Computed values

Crystal	Symmetry	System	Functional	Remark	Result
AlC₃N₅	Cmcm	-	r2SCAN+rVV10	-	density 2.15 g/cm³; energy above competing phases 278 meV/atom; cohesive energy 5.77 eV/atom
lanthanum tantalum niobium nitride (LaTa₂NbN₆)	C2/m	no spin	r²SCAN	-	computed band gap 0.68 eV
aluminum vanadium oxide (Al₂VO₄)	Imma	-	HSE06	-	computed least direct gap 2.81 eV
intermetallic Ba₂SrPb₂Sn₄	C2/m	-	r2SCAN+rVV10	-	density 6.60 g/cm³; energy above competing phases 20 meV/atom; cohesive energy 3.59 eV/atom; states at Fermi level 0.04 per eV per atom
Fe₄GeO₈	R3m	-	r²SCAN	-	net magnetic moment 0.77 μB per atom
Ca₉N₂Sb₂Si	P3̄m1	-	r²SCAN	-	shear modulus 42 GPa; Young's modulus 97 GPa
scandium chromium fluoride (ScCrF₅)	C2/m	-	r2SCAN+U	-	formation energy -3.57 eV per atom
Ba₂NiO₆Sb	R3̄m	-	r2SCAN, by a search for non-collinear orders	-	net moment with spins free to turn 0.00 μB per formula unit
chromium vanadium oxide (CrV₃O₆)	P1	-	r2SCAN+U	-	density 4.98 g/cm³; energy above competing phases 6 meV/atom
molybdenum nickel zinc phosphide (MoNi₂ZnP₃)	P4/nmm	-	r2SCAN+rVV10	the magnetic order is undecided	net magnetic moment 0.00 μB per atom
LuAg3Br6	C2/m	-	r2SCAN+rVV10	-	volume 27.3 Å³ per atom
Ni6Ir	C2	-	r²SCAN	-	density 11.55 g/cm³; energy above competing phases 0 meV/atom; cohesive energy 5.01 eV/atom; states at Fermi level 0.92 per eV per atom
ThFe2B2	I4/mmm	-	r²SCAN	-	formation energy -0.28 eV per atom
intermetallic Fe₅Co₂Al₇	C2/m	-	r²SCAN	-	formation energy -0.26 eV per atom
bismuth oxyfluoride	I4₁md	-	r²SCAN	-	electronic permittivity by r2SCAN 4.18
lithium strontium chromium selenide (Li₂SrCr₂Se₅)	Cmcm	-	the learned potential PET-OMATPES, at its own relaxed structure and not DFT's	-	volume in a learned potential, at its own relaxed structure 20.98 Å³ per atom; formation energy in a learned potential, at its own relaxed structures -1.199 eV per atom; energy above rivals in a learned potential, at its own relaxed structures 221 meV per atom